First-principles data

MgCd3F8 (Immm); PBEsol (remark: without LO-TO splitting); highest-frequency Γ mode without LO–TO splitting: 472 cm-1
Ca$_2$Ag$_2$SeTeF$_2$ (P4mm); PBEsol (remark: without LO-TO splitting); highest-frequency Γ mode without LO–TO splitting: 284 cm-1
Ga$_2$NP (P-4m2); r²SCAN; V/N: 15.3 Å^3/atom
NbS$_2$ (R-3m); r²SCAN+D3(BJ); minimum optical phonon frequency ω$_{min}$ at the Γ point (imaginary modes negative): 219.3 cm-1